{"formula": "α-cristobalite SiO2(101) with a single-silanol density of 4.9 nm⁻²", "case": "band of the rock of CH3 bonded to C (the lower in wavenumber of 2 such; one mode per cell) at the reacting site after the step O-H* + Hf(MeCp)2Me(OMe) → O-Hf(MeCp)Me(OMe)* + MeCpH, supercell cross-section 1.6 nm²", "xc": "DFT-PBEsol", "remark": "not checked against measurements; the product may have lower forms; rough, from few k-points", "infrared intensity (per cell, summed over both in-plane directions) [km/mol]": 0.5}